Q: What does DFT (r2SCAN) give for Al (aluminium) (No. 191)?
A: The D(E) averaged from about 0.2 eV below to about 0.2 eV above EF is 0.403 states/eV per atom and the average band velocity magnitude at EF is 14.14 10⁵ m/s.

Q: What does hybrid DFT (HSE06) give for AgTlGeH6 (No. 149)?
A: The D(E) averaged from about 0.2 eV below to about 0.2 eV above EF is 0.038 states/eV per atom, the C11 is 14.74 GPa, the C12 is 56.86 GPa, the C13 is 14.59 GPa, the C33 is 24.37 GPa and the C44 is 7.00 GPa.